DFT results

crystal  symmetry  method  remark  result
Ca3Cu2Au9  Immm  r2SCAN  -  states at the Fermi level per eV per atom of its element (Ca 3d) 0.19; states at the Fermi level per eV per atom of its element (Cu 3d) 0.074; states at the Fermi level per eV per atom of its element (Au 5d) 0.048
La2MgFeC  P4/mmm  r2SCAN  -  plasma frequency 2.16 eV; rms Fermi velocity 2.27 ×10⁵ m/s; resistivity times mean free path 27.8 ×10⁻¹⁶ Ω m²; lowest plasma frequency 1.85 eV; highest plasma frequency 2.29 eV; resistivity times mean free path along best axis 25.9 ×10⁻¹⁶ Ω m²
La3Zn3Ga2  Cmcm  r2SCAN  -  interband ε2 (0.5 eV) 56; interband ε2 (0.75 eV) 47; interband ε2 (1 eV) 35; interband ε2 (1.25 eV) 30; interband ε2 (1.5 eV) 28; interband ε2 (2 eV) 24
triclinic Bi1 Nb1 Ni1 O5  P-1, #2  r²SCAN+U shifted to the HSE06 gap  -  onset of direct absorption at 1 per μm 4.51 eV; calculated onset above band gap 0.17 eV; onset of direct absorption at 10 per μm 4.83 eV; direct absorption at 589 nm 0.00 per μm; efficiency of an ideal solar cell 0.5 μm thick by direct absorption 0.0 %
Co2SnTa4Se12  C2/m  r²SCAN+rVV10  -  nearest neighbours (Co–Se) 2.36 Å; nearest neighbours (Ta–Se) 2.50 Å; nearest neighbours (Sn–Se) 2.80 Å
LaAu2Al4Si  P4/nmm  r2SCAN  metallic, and in good metals electrons carry most of the heat  bulk over shear modulus 1.81; longitudinal sound speed 5.12 km/s; transverse sound speed 2.89 km/s; mean sound speed 3.21 km/s; Debye temperature 357 K; minimum lattice thermal conductivity 0.85 W/(m K)
orthorhombic Cd1 Mn1 Te3 Zn1  Imm2, #44  r²SCAN+rVV10 shifted to the HSE06 gap  -  refractive index at long wavelengths 2.66; electronic permittivity 7.07; refractive index at 589 nm 2.97; birefringence at long wavelengths 0.017; birefringence at 589 nm 0.029; onset of direct absorption at 1 per μm 2.34 eV
monoclinic Bi1 Ga1 O6 Sr2  P21/c, #14  r2SCAN  -  field gradient Vzz (Sr) -4.61 ×10²¹ V/m²; field gradient's asymmetry (Sr) 0.69; quadrupole coupling size (Sr) 34.0 MHz; highest NQR line (Sr) 5.44 MHz; field gradient Vzz (Bi) 2.27 ×10²¹ V/m²; field gradient's asymmetry (Bi) 0.13
Ca3Pd9B2Bi  P-3m1  r2SCAN  -  formation energy -0.57 eV per atom
Na2Bi2US6  C2/m  r²SCAN+rVV10  -  largest spin moment within a sphere 1.90 μB
monoclinic Ca4 Ir1 Mg1  C2/c, #15  r2SCAN  -  interband ε2 (3 eV) 5.1; interband ε2 (5 eV) 3.2
triclinic C11H5F4NO  P-1, #2  r²SCAN+SOC  -  valence spin splitting 0.00 meV; valence spin splitting coefficient α 0.00 eV Å; conduction spin splitting 0.00 meV; conduction spin splitting coefficient α 0.00 eV Å
cubic Fe3 N1 Ti3  Fd-3m, #227  r2SCAN  -  nearest neighbours (Ti–N) 2.10 Å; nearest neighbours (Fe–Fe) 2.40 Å
BaAgAu2In  I-4m2  r2SCAN  -  interband ε2 (0.5 eV) 59; interband ε2 (0.75 eV) 46; interband ε2 (1 eV) 35; interband ε2 (1.25 eV) 28; interband ε2 (1.5 eV) 19; interband ε2 (2 eV) 10
RhZn3  Pmmn  r2SCAN  -  plasma frequency 5.59 eV; rms Fermi velocity 6.74 ×10⁵ m/s; resistivity times mean free path 11.0 ×10⁻¹⁶ Ω m²; lowest plasma frequency 4.64 eV; highest plasma frequency 6.56 eV; resistivity times mean free path along best axis 8.45 ×10⁻¹⁶ Ω m²
monoclinic Cr1 N2 Sr1  P21/c, #14  r²SCAN shifted to the HSE06 gap  -  refractive index at 589 nm (along c) 1.24; refractive index at 589 nm (perpendicular to the bc plane) 2.76; refractive index at 589 nm (along b) 3.71